Calculated properties

With LDA on PBEsol geometries, we obtain for randomly placed Ru atoms on Al sites in Ru2Al3 (I4/mmm) (12.0 per 100 lattice sites, or 20% of the Al sites, begun with parallel moments) (remark: a cell changed shape, which a film might not allow) a density of states at the Fermi level of 0.54 states/(eV atom).
Calculations on a substitutional Zr impurity at the Ir site (Zr_Ir) in IrAl (Pm-3m) with PBEsol on r²SCAN geometries (remark: not checked against measurements; a structure wasn't relaxed in its final electronic state; may not be converged with the cell's size) yield a solution energy (against bulk Zr and bulk Ir) of 2.64 eV.